## Cd5HgS4Te2 (space group P1), neutral Hg-on-Te antisite (next to 3 Cd and 1 Hg), 24-atom cell, from the pure elements
r²SCAN results
formation enthalpy: 1.86 eV